{"compound": "VCrGe₂O₈", "space_group": "Imm2", "method": "DFT-HSE06", "remark": "doubtful", "theoretical band gap Eg [eV]": 1.7}